DFT results

Zn2Rh3Sb [#164] by r2SCAN → B_0 187 GPa
Y3GeN [#63] by r2SCAN → B_0 94 GPa